Simulation summary

With r²SCAN+rVV10, we obtain for monoclinic HfO2 (P21/c) alloyed with Ce at 12.5% of the metal sites (clamped to the polar phase's (001) plane at +2% biaxial strain, in its own lowest orientation, one quasi-random Hf28Ce4O64 cell) a mean bond length of cerium atoms of 2.252 Å.